DFT results

r²SCAN predicts that an O vacancy near the interface of SiO2 on the (0001) and (000-1) faces of 4H-SiC (2.6 Å into the amorphous SiO2 from interface 1, the Si face, (0001), of 4H-SiC against SiO2, at a site bonded to 2 Si) (remark: one site in one model; one charge is only metastable; the carrier is trapped on other atoms nearby; the same calculation in HSE06 missed its lab check) has a trap energy ET − EV for the +1/0 transition, with EV of 4H-SiC of -0.12 eV.